DFT results

clean bixbyite In2O3(111) surface, surface In atom (bonded to 5 O, and to Cl of the adsorbate; 1.3 Å below the adsorbate-free surface's top heavy atom) beside reacted TaCl5 (split into Cl4Ta (on In and O) and Cl (on In)), areal coverage of 0.56 per square nanometer | HSE06 ΔSCF on r2SCAN+rVV10 geometries (remark: its lab check passed, but had no case like this; its calibration, in a metal, may not carry over; other products may be lower) | binding energy Eb of the indium 3d5/2 level with respect to the vacuum level of the surface without adsorbates (calibrated to one measured line): 449.92 eV
hydroxylated monoclinic HfO2 (-111) facet with 2.3 terminal OH and 2.3 μ-OH groups per nm², In atom (in C2H6In; bonded to 2 C, and to 2 O of the surface) of the adsorbed product of the step O-H* + InMe3 → O-InMe2* + CH4, areal coverage of 0.76 per square nanometer | PBEsol ΔSCF on r2SCAN+rVV10 geometries (remark: its lab check passed, but had no case like this; its calibration, in a metal, may not carry over; the product may have lower forms) | binding energy Eb of the indium 3d5/2 level with respect to the vacuum level of the surface without adsorbates (calibrated to one measured line): 449.53 eV